Calculated properties

Formula; Symmetry; Case; Method; Result
NbCrP; P31m; -; r²SCAN; "unit-cell parameter a 6.442 angstrom; lattice constant c 3.322 angstrom"
Rb2ZnAsH; P21/m; Al substituting for Zn, 1 in 6; HSE; "unit-cell parameter a 7.197 angstrom; b-axis lattice constant 4.220 angstrom; lattice constant c 10.38 angstrom; average distance from the dopant atom to the nearest neighboring atom 1.688 angstrom; relative change in mean atomic volume 1.218 %"